Within DFT-PBEsol, Zr3Ni2Cu in P4/mmm is found to have a volume of 16 Å³/atom.

CaLaMg4Cu4 in P-1 was studied in DFT (r2SCAN) (remark: doubtful: it includes the strain energy of another functional's geometry), where its formation energy equals -0.1 eV/atom.

Zr4Ta2SiC4 in C2/m (at 2 GPa) was studied in DFT (r2SCAN), where its density of states within about 0.4 eV of the Fermi level equals 0.314 states/eV per atom.

Within PET-OMat-S (machine-learned potential), Au3Mg4 in I4/mmm is found to have a volume of 19 Å³/atom.

Within DD-PBE0, XeF2 in I4/mmm ([001] axis strained uniaxially by -1.5%) is found to have a theoretical smallest direct gap of 7.279 eV.

Co2Ni2Cu3 in Imm2 was studied in EAM (force field) (remark: without LO-TO splitting), where its highest zone-center phonon equals 297 cm-1.

Within r2SCAN+rVV10, TiMo3Se6Te2 in Imm2 (at 8 GPa) is found to have a density of states within about 0.4 eV of the Fermi level of 0.361 states/eV per atom.

Within DFT-PBEsol, YNi7Al4 in Pm is found to have a density of states within about 0.4 eV of the Fermi level of 0.493 states/eV per atom.